Simulation summary

crystal  symmetry  system  theory  remark  result  experiment
WReO6  P4/mmm  +2.4% shear strain between [001] and [100]  rev-vdW-DF2  -  density of electronic states g(E) within roughly 0.2 eV on either side of the Fermi level 0.163 states/eV per atom; E_strain 1.674 meV atom⁻¹; shearing stress (τ) 1.658 GPa  -
monoclinic Ni3Cu3Sn2  Pm  under uniaxial strain of +1% in the [100] direction  r²SCAN  -  longest center-to-vertex distance in the Cu coordination polyhedron 2.880 Å; average strain perpendicular to the loading direction -0.362 %  -
cubic AgNi2Sn  F-43m  -  PBE  -  density 9.441 g/cm^3; mean nearest-neighbour distance 2.698 Å; length of lattice vector a 6.232 Å; ⟨d_NN⟩ (Ni site, 8-fold coordination) 2.698 Å  -
gray selenium (Se)  -  -2% biaxial strain parallel to (11-20)  PBE+D3(BJ)  doubtful  ε_∞ (isotropic average) 21.74  unstrained Se (P3121): electronic permittivity = 8 (in the basal plane, 298 K, crystalline)